Computed values

With MACE-MPA-0 (machine-learned potential), we obtain for K3NaTe2O6 [P-3] (-2.4% biaxial strain in the (0001) plane) a strain energy of 5.660 meV atom⁻¹ and an avg. in-plane stress (+ = tension) of -2.053 GPa. With r2SCAN, we obtain for ordered Ta<sub>0.75</sub>Nb<sub>0.25</sub>C [Pm-3m] (biaxially strained by +1.6% in the (001) plane) (remark: doubtful: it includes the strain energy of another functional's geometry) a strain energy of 12.68 meV atom⁻¹. Calculations on ordered PbS<sub>0.5</sub>Se<sub>0.5</sub> [R-3m] (+1.5% biaxial strain parallel to (0001), zero out-of-plane strain) with r2SCAN yield a strain energy of 4.506 meV atom⁻¹ and an avg. in-plane stress (+ = tension) of 1.724 GPa. Calculations on W<sub>2</sub>ZrS<sub>6</sub> [P3m1] (-1.5% biaxial strain parallel to (0001), zero out-of-plane strain) with PBE+D3(BJ) yield a strain energy of 7.215 meV atom⁻¹ and an avg. in-plane stress (+ = tension) of -4.167 GPa. Calculations on rhombohedral graphite (C) [R-3m] (+2% biaxial strain in the (0001) plane, other dimensions held) with GFN1-xTB (tight binding) yield a strain energy of 30.23 meV atom⁻¹ and an avg. in-plane stress (+ = tension) of 26.95 GPa. Calculations on AgCrSeTe [R3m] (biaxially strained by -3% in the (0001) plane) with MACE-MPA-0 (machine-learned potential) yield a strain energy of 8.521 meV atom⁻¹ and an avg. in-plane stress (+ = tension) of -1.467 GPa. Calculations on zinc-blende gallium(III) antimonide (biaxially strained by +1% in the (001) plane) with LDA yield a strain energy of 1.427 meV atom⁻¹ and an avg. in-plane stress (+ = tension) of 0.809 GPa. With rigid-ion Morse (force field), we obtain for Mg<sub>4</sub>ZrSnO<sub>8</sub> [P2/m] (biaxially strained by +1.5% in the (001) plane) a strain energy of 3.426 meV atom⁻¹ and an avg. in-plane stress (+ = tension) of 3.048 GPa. With LDA, we obtain for BiSb<sub>3</sub>Te<sub>6</sub> [R3m] (+1% biaxial strain parallel to (0001), zero out-of-plane strain) a strain energy of 2.213 meV atom⁻¹ and an avg. in-plane stress (+ = tension) of 1.101 GPa. With PBE, we obtain for In4GaAlP6 [Pm] (-1.5% uniaxial strain along [100]) a strain energy of 1.649 meV atom⁻¹ and a uniaxial stress (+ tensile, − compressive) of -1.412 GPa. Calculations on KLaTi<sub>2</sub>O<sub>6</sub> [I-42m] (biaxially strained by -0.8% in the (001) plane) with PET-OMat-S (machine-learned potential) yield a strain energy of 1.475 meV atom⁻¹ and an avg. in-plane stress (+ = tension) of -2.456 GPa. Calculations on AlB<sub>3</sub>P<sub>4</sub> [P-43m] (+1.5% axial strain in the [111] direction) with GFN1-xTB (tight binding) yield a strain energy of 2.102 meV atom⁻¹ and a uniaxial stress (+ tensile, − compressive) of 3.119 GPa.